Simulation summary

Calculations on fcc Rh symmetric tilt Σ5 (210)/[001] GB with Cu solute (ground-state solute position, one solute per 0.81 nm² of boundary) with r²SCAN yield a shortest Cu-Rh distance from the solute of 2.37 Å, a Bader charge of the Cu solute of 0.19 e and a Voronoi volume of the Cu solute of 14.2 Å³.